Calculated properties

According to HSE06 hybrid DFT, monoclinic ordered Ta0.5Nb0.5Si2 in Cm has a DOS within ~0.2 eV of E_F of 0.483 states/eV per atom.

According to HISS+SOC, trigonal PbNa2Cl6 in P-3m1 has a wavenumber of the lowest-lying optical phonon at the Brillouin zone centre (negative if imaginary) of -66.08 cm^-1.

According to r2SCAN meta-GGA, orthorhombic Co2WTa3 in Fmm2 has a calculated bandgap of 0.00 eV.

According to r²SCAN+rVV10, Ca2Ga2Al2Se3S5 in P1 has a conduction-band effective mass of 0.49 m_0.

According to HSE06 hybrid DFT, orthorhombic Ru2MoWTa4 in Amm2 has a DOS within ~0.2 eV of E_F of 0.209 states/eV per atom.

According to r2SCAN meta-GGA, cubic CdLi2F6 in Fm-3m has a formation energy of -1.76 eV per atom.

According to SevenNet-l3i5 (machine-learned potential), orthorhombic Sn2MgO3 in Pmm2 has a formation energy of -1.53 eV per atom.

According to DFT (PBEsol), BaLu2O4 in Cmcm has an atomic volume of 14.7 Å³ per atom.

According to DFT (PBEsol), tetragonal Y2SbTe in P4/mmm has a bulk resistivity at room temperature of 22.5 μΩ cm.

At the r2SCAN meta-GGA level, trigonal Ca3S2Te in P-3m1 (-2.25% (0001) biaxial strain, out-of-plane dimension fixed) shows an avg. NN distance r_NN of 2.888 Å, a shortest Te–neighbor distance in the first coordination shell of 3.069 Å and a longest Te bond length in the first coordination shell of 3.069 Å.

At the DFT (PBEsol) level, ScY2AlN4 in P2/m shows a G_VRH of 117.6 GPa, an aggregate Young's modulus Y (VRH) of 292.1 GPa, a Poisson's ratio (Voigt–Reuss–Hill average) of 0.242, a longitudinal sound speed in the polycrystalline material of 8.111 km/s and a shear sound speed (polycrystalline) of 4.731 km/s.

According to MGGAC, tetragonal IrCo3Nb4 in I4/mmm (-1.5% [110] uniaxial strain) has a DOS within ~0.2 eV of E_F of 0.969 states/eV per atom.